{"compound": "cubic BN", "space_group": "F4̄3m", "system": "F_N, neutral charge state", "method": "hybrid DFT (HSE06)", "remark": "from a small supercell, whose images affect the defect strongly; rough, as a distortion around the defect is nearly unstable", "spring constant for stretching between fluorine and the closest boron atom [eV/Å²]": 0.8, "radial force constant k_r between F and each of the 2nd to 4th closest neighbouring B atoms [eV/Å²]": -2.0}